formula  case  method  remark  highest harmonic wavenumber of H [cm-1]  Bader charge of H [e]
interstitial H in amorphous InGaZnO4 (cooled at 270 K/ps)  charge -1, with H bonded to Zn at 1.73 Å, In at 1.87 Å, and 2.46 Å from the nearest O  DFT-r2SCAN  a learned potential made the glass; this method's wavenumbers just missed their lab check  1567  -0.47